Calculated properties

* GaMe3 adsorbed on GaAs(100)-(2×2), ending in As-S pairs, coverage 0.78 per nm², intact: r2SCAN+rVV10 (remark: at best metastable, as a reacted form is lower in r2SCAN+rVV10) surface distortion energy 0.02 eV, E_def(adsorbate) 0.11 eV, interaction term of the adsorption energy, with adsorbate and surface in their deformed geometries -0.95 eV, change in nonlocal dispersion energy on adsorption -0.37 eV